r2SCAN+rVV10 run on BiSbTe₃ [P2/m, no. 10], Si at the Te position, ordered alloy, 2n, first shell of 1 Sb plus 2 Bi averaging 3.04 Å finished: nearest-neighbour distance dNN of Si (neighbour: Te), charge 0 = 2.69 Å, displacement of Si from the lattice site in charge state 0 = 0.28 Å